Formula & Symmetry & Case & Theory & Ionization potential [eV] \\
\hline
CaAl2Si2-type BaCd2As2 & P-3m1 & (10-11) surface & r2SCAN+rVV10 & 3.84 \\